When He trapped at a vacancy of Si in IrSi (space group Pnma) (helium with 6 Ir and 2 Si in its coordination shell) is calculated with r²SCAN, the He vibrational energy ħω (lowest of three modes, frozen host lattice) is 37 meV, the He vibrational energy ħω (middle of three modes, frozen host lattice) is 47 meV and the highest He vibrational frequency ħω in the rigid-lattice approximation is 55 meV. When He trapped at a vacancy of Ta in TaC (space group Fm$\bar{3}$m) (nearest neighbors of He: 6 C) is calculated with r²SCAN, the He vibrational energy ħω (lowest of three modes, frozen host lattice) is 70 meV, the He vibrational energy ħω (middle of three modes, frozen host lattice) is 70 meV and the highest He vibrational frequency ħω in the rigid-lattice approximation is 70 meV. We ran RPBE on He trapped at a vacancy in Co (space group Fm$\bar{3}$m) (ferromagnetic state, He–Co coordination number 12) and found that its He vibrational energy ħω (lowest of three modes, frozen host lattice) is 49 meV, its He vibrational energy ħω (middle of three modes, frozen host lattice) is 49 meV and its highest He vibrational frequency ħω in the rigid-lattice approximation is 49 meV.